{"compound": "SrCaAuZn3", "space_group": "Cm", "method": "PET-OMat-S (machine-learned potential)", "remark": "doubtful: the cell and its end members may not have kept one structure", "energy of mixing from Ca2AuZn3 and Sr2AuZn3 in the Cm structure [meV/atom]": 12.29}